Computed values

Task: estimate the SCAN+rVV10 result for Cd₂PbS₃ (P6₃mc).
Answer: calculated bandgap energy 1.73 eV

Measurements on BaSe (phase not stated) find a band gap of 3.42 eV (2 K, indirect, X-Γ).
Q: What does LDA give for BaSe (P6₃/mmc)?
A: The calculated bandgap energy is 1.58 eV.

Task: estimate the DD-RSH-CAM result for BaHN (Cmcm).
Answer: calculated bandgap energy 3.19 eV

Task: estimate the HSE06 result for As₃BGa₄Sb₂ (R3m).
Answer: calculated bandgap energy 0.00 eV

Q: What does HISS give for CuSbAs2 (I-42d) (remark: doubtful)?
A: The calculated bandgap energy is 0.32 eV.

Q: What does PBEsol give for Cl₄CuSc (I-4) (in the CuInCl₄ lattice)?
A: The calculated bandgap energy is 2.28 eV.

As measured, unstrained CuO2Y (phase not stated) has an optical gap of 3.5 eV.
Q: What does DD-RSH-CAM give for 2H-CuO₂Y (+1.6% axial strain along [0001] at fixed cross-section)?
A: The calculated bandgap energy is 5.04 eV.

Task: estimate the PBEsol+DMFT result for CoGe₂HfV₂ (I4mm).
Answer: calculated bandgap energy 0.00 eV